First-principles data

optB86b-vdW on r²SCAN geometries gives iron diffusion via vacancies in TiSi₂ (Fddd, orthorhombic) (on Ti's site, paired with a vacancy of Ti, axes a < b < c) a Fe magnetic moment in the lowest-energy configuration of 0.0 μ_B.